Calculated properties

Li2Y14SnSi15 in Pmm2 by DFT (r2SCAN) => Wulff-shape surface energy Σγ_hkl A_hkl/ΣA_hkl 0.61 J m⁻², Wulff area ratio A_{hkl}/A_total for the dominant form 63 %, equilibrium crystal shape (ECS) flatness 3.13, elongation ratio of the Wulff shape 1.24, Wulff shape sphericity Ψ 0.69, formation energy of a 5 nm nanoparticle -0.662 eV atom⁻¹
Sc₇As₃Se in P4/nmm by DFT (r2SCAN) => Wulff-shape surface energy Σγ_hkl A_hkl/ΣA_hkl 0.72 J m⁻², Wulff area ratio A_{hkl}/A_total for the dominant form 53 %, equilibrium crystal shape (ECS) flatness 2.28, elongation ratio of the Wulff shape 1, Wulff shape sphericity Ψ 0.80, formation energy of a 5 nm nanoparticle -1.093 eV atom⁻¹